Within r2SCAN+rVV10, cubic rocksalt (B1) AlN with calcium and titanium substituting 12.5% and 12.5% of the cations, respectively (zero stress, one Al36Ca6Ti6N48 special quasirandom structure (SQS)) is found to have an effective CN of N of 5.6 and an average bond distance of N to its bonded neighbors of 2.066 Å.